When a regular Si-Si bond with added H and F near the interface of Si4O5N2 on Si(001) (1.0 Å into the Si from interface 1) is calculated with DFT-r2SCAN (remark: one site in one model; not checked against measurements), the passivation reaction energy (negative if exothermic) exchanging atoms with H2 molecules and F2 molecules (Fermi level at mid-gap of Si) is -4.07 eV and the passivation reaction energy (negative if exothermic) from HF (Fermi level at mid-gap of Si) is -1.26 eV.